DFT results

We ran r2SCAN on r2SCAN+rVV10 geometries on a Si atom (bonded to 4 Cl) of intact adsorbed SiCl4 on clean β-Si3N4(10-10) slab (surface coverage 0.76 nm⁻²) (remark: at best metastable, as a reacted form is lower; less sure, as electrons probably drifted into a level that the hole pulls down) and found that its Bader charge on Si in the core-hole state, including the charge of the hole is 2.25 e and its ΔN_Bader of the adsorbate (core-hole state minus ground state, overestimates charge transfer) is 0.22.

We ran r2SCAN on r2SCAN+rVV10 geometries on a surface Si atom (bonded to 4 Ni and Si, and to Ti of the adsorbate; 0.2 Å above the adsorbate-free surface's top heavy atom) beside intact adsorbed Ti(OiPr)4 on pristine (010) facet of Pnma NiSi (smallest lattice constant b) (surface coverage 0.44 nm⁻²) (remark: the thin slab distorts; the surface is metastable, as it has a lower form; partly dissociated, with a bond stretched by over 18%) and found that its Bader atomic charge q(Si) in the electronic ground state is 0.01 e and its Bader charge on Si in the core-hole state, including the charge of the hole is -0.70 e.

We ran r2SCAN on r2SCAN+rVV10 geometries on a surface Si atom (bonded to 3 O, and to O of the adsorbate; 1.7 Å below the adsorbate-free surface's top heavy atom) beside intact adsorbed OH on amorphous SiO2 with 4.1 OH per nm² (coverage 0.69 per nm²) (remark: one small patch, and a learned potential made the glass; the surface is metastable, as it has a lower form; a bond of the surface opens) and found that its Bader atomic charge q(Si) in the electronic ground state is 3.22 e and its Bader charge on Si in the core-hole state, including the charge of the hole is 3.49 e.

When Be on Si's site next to F on C's site in 4H-SiC (P63mc) (4H polytype, charge +1, on the C site with 4 Si at 1.89 Å and the Si site with 4 C at 1.89 to 1.90 Å) is calculated with r²SCAN, the ⟨q_Bader⟩ over 2 Si atoms at 3.5 Å from the defect centre is 2.74 e, the ⟨q_Bader⟩ over 2 Si atoms at 3.8 Å from the defect centre is 2.72 e, the ⟨q_Bader⟩ over 2 C atoms at 3.9 Å from the defect centre is -2.73 e and the Bader charge of one C atom 4.0 Å from the defect center is -2.74 e.

We ran r2SCAN on r2SCAN+rVV10 geometries on a surface Si atom (bonded to F and 3 Si, and to O of the adsorbate; 1.4 Å below the adsorbate-free surface's top heavy atom) beside reacted RuO4 (split into O2Ru (on Si) and 2 × O (on Si)) on Si(100)-(2×1), with one F on each dimer atom (coverage 0.85 per nm²) (remark: other products may be lower) and found that its Bader atomic charge q(Si) in the electronic ground state is 1.53 e and its Bader charge on Si in the core-hole state, including the charge of the hole is 0.50 e.